Simulation summary

## Si0.5Ge0.5(100)-2×1 capped with one H per dimer atom, etch step (*Ge)2(*SiH)Ge(OH) + H2O(g) → (*Ge)2Ge(OH)2 + *SiH2 (H2O breaking the Ge-Si dimer bond), 1.22 nm² cell
transition-state theory on HSE06-D3(BJ)//r²SCAN+rVV10 results
remark: r2SCAN+rVV10 missed its lab check on barriers; one random arrangement of the alloy
log10 of the rate of crossing the barrier in s⁻¹ (from the gas at 1 Torr, per free site, 25 °C): -14.8
log10 of the rate of crossing the barrier in s⁻¹ (from the gas at 1 Torr, per free site, 250 °C): -7.4
log10 of the rate of crossing the barrier in s⁻¹ (from the gas at 1 Torr, per free site, 600 °C): -3.4
log10 of the rate constant of crossing the barrier in s⁻¹ (from the adsorbed state, 25 °C): -11.8
log10 of the rate constant of crossing the barrier in s⁻¹ (from the adsorbed state, 250 °C): -1.5
log10 of the rate constant of crossing the barrier in s⁻¹ (from the adsorbed state, 600 °C): 3.9

## H-terminated Si(100)-(2×1), one H per dimer atom, etch step (*Ge)2(*GeH)SiF + HF(g) → (*Ge)(*GeH)SiF2 + *GeH (HF breaking the Si-Ge back bond; Ge in place of three of the site's Si neighbours), 1.18 nm² cell
transition-state theory on RPBE//r²SCAN+rVV10 results
remark: r2SCAN+rVV10 missed its lab check on barriers
log10 of the rate of crossing the barrier in s⁻¹ (from the gas at 1 Torr, per free site, 25 °C): -20.6
log10 of the rate of crossing the barrier in s⁻¹ (from the gas at 1 Torr, per free site, 250 °C): -10.5
log10 of the rate of crossing the barrier in s⁻¹ (from the gas at 1 Torr, per free site, 600 °C): -5.0

## (101) surface of α-cristobalite SiO2 with a surface NH2 density of 4.9 nm⁻², reaction N-H* + Si2Cl6 → N-Si(SiCl3)Cl2* + HCl (first ligand exchange; SiCl3 = trichlorosilyl), 1.63 nm² cell
transition-state theory on HSE06-D3(BJ)//r²SCAN+rVV10 results
remark: r2SCAN+rVV10 missed its lab check on barriers; a higher saddle may lie on the way; the products lie above the transition state; the surface is metastable, as it has a lower form
log10 of the rate of crossing the barrier in s⁻¹ (from the gas at 1 Torr, per free site, 300 °C): 4.4
log10 of the rate of crossing the barrier in s⁻¹ (from the gas at 1 Torr, per free site, 400 °C): 3.6
log10 of the rate constant of crossing the barrier in s⁻¹ (from the adsorbed state, 100 °C): 8.4
log10 of the rate constant of crossing the barrier in s⁻¹ (from the adsorbed state, 200 °C): 9.3
log10 of the rate constant of crossing the barrier in s⁻¹ (from the adsorbed state, 300 °C): 10.0
log10 of the rate constant of crossing the barrier in s⁻¹ (from the adsorbed state, 400 °C): 10.4

## Cl-covered Ge(110), reaction GeH4(g) + Cl* → H* + GeH3Cl(g) (exchange with a surface group; the two bonds swap partners) at a surface Ge atom, 1.36 nm² cell
transition-state theory on ωB97M-V//r²SCAN+rVV10 results
remark: not checked against measurements; includes the strain of a crowded layer
log10 of the rate of crossing the barrier in s⁻¹ (from the gas at 1 Torr, per free site, 300 °C): -14.0
log10 of the rate of crossing the barrier in s⁻¹ (from the gas at 1 Torr, per free site, 400 °C): -11.5
log10 of the rate of crossing the barrier in s⁻¹ (from the gas at 1 Torr, per free site, 500 °C): -9.6
log10 of the rate constant of crossing the barrier in s⁻¹ (from the adsorbed state, 300 °C): -7.1
log10 of the rate constant of crossing the barrier in s⁻¹ (from the adsorbed state, 400 °C): -4.5

## otherwise H-covered 4H-SiC(000-1), reaction NH3(g) → NH2* + H* (dissociative adsorption) at two neighbouring top atoms (bare C and bare C), 0.98 nm² cell
transition-state theory on HSE06-D3(BJ)//r²SCAN+rVV10 results
remark: r2SCAN+rVV10 missed its lab check on barriers; a spin crossing wasn't calculated
log10 of the rate of crossing the barrier in s⁻¹ (from the gas at 1 Torr, per free site, 1600 °C): 4.8

## H-covered In0.5Ga0.5P(001)-2×2, reaction Zn(CH3)2(g) + H* → ZnCH3* + CH4(g) (exchange with a surface group; the molecule's C atom bonds to the surface group's H atom, and the rest of the molecule stays on the surface) at a surface P atom, one H on each dimer, 1.28 nm² cell
transition-state theory on r²SCAN+rVV10 results
remark: not checked against measurements; one random arrangement of the alloy
log10 of the rate of crossing the barrier in s⁻¹ (from the gas at 1 Torr, per free site, 400 °C): -0.3
log10 of the rate of crossing the barrier in s⁻¹ (from the gas at 1 Torr, per free site, 550 °C): 0.2
log10 of the rate of crossing the barrier in s⁻¹ (from the gas at 1 Torr, per free site, 700 °C): 0.6
log10 of the rate constant of crossing the barrier in s⁻¹ (from the adsorbed state, 400 °C): 6.5
log10 of the rate constant of crossing the barrier in s⁻¹ (from the adsorbed state, 550 °C): 7.7
log10 of the rate constant of crossing the barrier in s⁻¹ (from the adsorbed state, 700 °C): 8.5

## otherwise hydrogen-terminated silicon (001)-(2×1) with one arsenic atom just below the adsorption site, reaction SiHCl3(g) → SiHCl2* + Cl* (dissociative adsorption) at the two atoms of one dimer (bare Si and bare Si), 2.36 nm² cell
transition-state theory on rev-vdW-DF2//r²SCAN+rVV10 results
remark: r2SCAN+rVV10 missed its lab check on barriers
log10 of the rate of crossing the barrier in s⁻¹ (from the gas at 1 Torr, per free site, 400 °C): 0.9
log10 of the rate of crossing the barrier in s⁻¹ (from the gas at 1 Torr, per free site, 600 °C): 1.0
log10 of the rate of crossing the barrier in s⁻¹ (from the gas at 1 Torr, per free site, 800 °C): 1.0
log10 of the rate of crossing the barrier in s⁻¹ (from the gas at 1 Torr, per free site, 1000 °C): 1.1
log10 of the rate constant of crossing the barrier in s⁻¹ (from the adsorbed state, 400 °C): 9.4
log10 of the rate constant of crossing the barrier in s⁻¹ (from the adsorbed state, 600 °C): 9.8

## clean Si(001)-2×1 with a single Sb atom immediately beneath the site, reaction GeH4(g) → GeH3* + H* (dissociative adsorption) at the two atoms of one dimer (bare Si and bare Si), 2.36 nm² cell
transition-state theory on r²SCAN+rVV10 results
remark: this method missed its lab check on barriers; a barrierless path may exist
log10 of the rate of crossing the barrier in s⁻¹ (from the gas at 1 Torr, per free site, 400 °C): 2.8
log10 of the rate of crossing the barrier in s⁻¹ (from the gas at 1 Torr, per free site, 600 °C): 2.8
log10 of the rate of crossing the barrier in s⁻¹ (from the gas at 1 Torr, per free site, 800 °C): 2.9
log10 of the rate of crossing the barrier in s⁻¹ (from the gas at 1 Torr, per free site, 1000 °C): 3.0
log10 of the rate constant of crossing the barrier in s⁻¹ (from the adsorbed state, 400 °C): 9.4
log10 of the rate constant of crossing the barrier in s⁻¹ (from the adsorbed state, 600 °C): 10.0

## amorphous Si3N4 surface with 4.3 F/nm² and 4.3 NH/nm², etch step (*N)3SiF + COF2(g) → (*N)2SiF2 + *N(COF) (COF2 breaking the Si-N back bond), at the Si that starts bonded to F at 1.58, N at 1.73, N at 1.77 and N at 1.80 Å, whose 1.77 Å bond breaks, 1.16 nm² cell
transition-state theory on r²SCAN+rVV10 results
remark: this method missed its lab check on barriers; its edge-sharing tetrahedra may be unusually reactive; one patch of a glass that a learned potential made; one site of one small amorphous model; the surface is metastable, as it has a lower form
log10 of the rate of crossing the barrier in s⁻¹ (from the gas at 1 Torr, per free site, 25 °C): -9.6
log10 of the rate of crossing the barrier in s⁻¹ (from the gas at 1 Torr, per free site, 250 °C): -5.5
log10 of the rate of crossing the barrier in s⁻¹ (from the gas at 1 Torr, per free site, 600 °C): -3.1
log10 of the rate constant of crossing the barrier in s⁻¹ (from the adsorbed state, 25 °C): -5.8
log10 of the rate constant of crossing the barrier in s⁻¹ (from the adsorbed state, 250 °C): 2.3
log10 of the rate constant of crossing the barrier in s⁻¹ (from the adsorbed state, 600 °C): 6.6

## pristine ZrN(100) surface, etch step *NH + HCl(g) → Cl (on 1 Zr) + *NH-H (HCl splitting its H-Cl bond; once the site has reacted with 1 HCl), 1.36 nm² cell
transition-state theory on RPBE//r²SCAN+rVV10 results
remark: not checked against measurements; a barrierless path may exist
log10 of the rate of crossing the barrier in s⁻¹ (from the gas at 1 Torr, per free site, 600 °C): 2.0

## NH2/H-terminated AlN(10-10) (one NH2 per surface Al, one H per surface N), reaction N-AlMe(OiPr)* + N → N-AlMe(OCMe2)* + NH (hydrogen abstraction by a radical; following N-H* + AlMe2(OiPr) → N-AlMe(OiPr)* + CH4; the grafted Al is bonded to one N and one NH2 of the surface), 0.93 nm² cell
transition-state theory on RPBE//r²SCAN+rVV10 results
remark: not checked against measurements
log10 of the rate of crossing the barrier in s⁻¹ (from the gas at 1 Torr, per free site, 100 °C): 3.1
log10 of the rate of crossing the barrier in s⁻¹ (from the gas at 1 Torr, per free site, 200 °C): 3.6
log10 of the rate of crossing the barrier in s⁻¹ (from the gas at 1 Torr, per free site, 300 °C): 3.9
log10 of the rate of crossing the barrier in s⁻¹ (from the gas at 1 Torr, per free site, 400 °C): 4.2

## hydroxylated α-Al2O3(0001) surface (15.3 bridging OH nm⁻²), reaction O-AlMe(OiPr)* + H2O → O-Al(OH)(OiPr)* + CH4 (co-reactant's ligand exchange; following O-H* + AlMe2(OiPr) → O-AlMe(OiPr)* + CH4; the grafted Al is bonded to one O and one OH of the surface), 1.37 nm² cell
transition-state theory on rev-vdW-DF2//r²SCAN+rVV10 results
remark: r2SCAN+rVV10 missed its lab check on barriers
log10 of the rate of crossing the barrier in s⁻¹ (from the gas at 1 Torr, per free site, 100 °C): 1.7
log10 of the rate of crossing the barrier in s⁻¹ (from the gas at 1 Torr, per free site, 200 °C): 1.7
log10 of the rate of crossing the barrier in s⁻¹ (from the gas at 1 Torr, per free site, 300 °C): 1.7
log10 of the rate of crossing the barrier in s⁻¹ (from the gas at 1 Torr, per free site, 400 °C): 1.7
log10 of the rate constant of crossing the barrier in s⁻¹ (from the adsorbed state, 100 °C): 3.2
log10 of the rate constant of crossing the barrier in s⁻¹ (from the adsorbed state, 200 °C): 5.1

## bare Cu(111), etch step HCl(g) → Cl (on 3 Cu) + H (on 3 Cu) (HCl breaking its H-Cl bond), 0.88 nm² cell
transition-state theory on rev-vdW-DF2//r²SCAN+rVV10 results
remark: not checked against measurements
log10 of the rate of crossing the barrier in s⁻¹ (from the gas at 1 Torr, per free site, 25 °C): 4.0
log10 of the rate of crossing the barrier in s⁻¹ (from the gas at 1 Torr, per free site, 250 °C): 3.8
log10 of the rate of crossing the barrier in s⁻¹ (from the gas at 1 Torr, per free site, 600 °C): 4.0
log10 of the rate constant of crossing the barrier in s⁻¹ (from the adsorbed state, 25 °C): 9.7
log10 of the rate constant of crossing the barrier in s⁻¹ (from the adsorbed state, 250 °C): 10.6

## bare amorphous InGaZnO4, etch step CH3Cl(g) → CH3 (on 1 O) + Cl (on 2 Zn) (CH3Cl breaking its C-Cl bond), 1.16 nm² cell
transition-state theory on rev-vdW-DF2//r²SCAN+rVV10 results
remark: not checked against measurements; one patch of a glass that a learned potential made
log10 of the rate of crossing the barrier in s⁻¹ (from the gas at 1 Torr, per free site, 250 °C): 4.1
log10 of the rate of crossing the barrier in s⁻¹ (from the gas at 1 Torr, per free site, 600 °C): 3.4
log10 of the rate constant of crossing the barrier in s⁻¹ (from the adsorbed state, 25 °C): 2.7
log10 of the rate constant of crossing the barrier in s⁻¹ (from the adsorbed state, 250 °C): 6.7
log10 of the rate constant of crossing the barrier in s⁻¹ (from the adsorbed state, 600 °C): 8.9